Calculated properties

Q: What does r2SCAN meta-GGA give for CoGaIrY2 (space group Imm2, orthorhombic)?
A: The average Bader volume of Y is 15.6 Å^3, the average Bader volume of Co is 18.5 Å^3, the average Bader volume of Ir is 27.3 Å^3 and the average Bader volume of Ga is 19.9 Å^3.

Task: estimate the r2SCAN meta-GGA result for AuLa2Mg4Pt (space group Amm2, orthorhombic).
Answer: K_0 60 GPa

Q: What does r²SCAN+rVV10 give for Ag4SbTe4 (space group C2/m, monoclinic)?
A: The Ag 4d projected DOS at the Fermi level (states/eV per Ag atom) is 0.11, the Sb 5s projected DOS at the Fermi level (states/eV per Sb atom) is 0.11, the Sb 5p projected DOS at the Fermi level (states/eV per Sb atom) is 0.15, the Te 5s projected DOS at the Fermi level (states/eV per Te atom) is 0.013 and the Te 5p projected DOS at the Fermi level (states/eV per Te atom) is 0.54.

Task: estimate the r2SCAN meta-GGA result for AgIr2La5 (space group I4/mcm, tetragonal).
Answer: distance between the nearest lanthanum and iridium atoms 2.95 Å and distance between the nearest lanthanum and silver atoms 3.47 Å